{"formula": "C16H24CoN2O14S2", "sg": "P-1, #2", "xc": "r²SCAN+rVV10", "mean Bader charge on nitrogen atoms [e]": 0.29, "mean Bader charge on hydrogen atoms [e]": 0.37, "mean Bader charge on cobalt atoms [e]": 1.46, "mean Bader charge on carbon atoms [e]": 0.21, "mean Bader charge on oxygen atoms [e]": -1.05, "mean Bader charge on sulfur atoms [e]": 0.17}
{"formula": "Co3Si7", "sg": "Im-3m, #229", "xc": "r²SCAN", "mean Bader charge on cobalt atoms [e]": -1.09, "mean Bader charge on silicon atoms [e]": 0.47}